DFT results

r2SCAN+rVV10//rev-vdW-DF2 gives H loss from adsorbed cyclopentadienyl to give cyclo[CCHCHCHCH]* and H* on Al-terminated RuAl(100) (remark: not checked against measurements) a ΔrE for separately adsorbed species of 0.59 eV.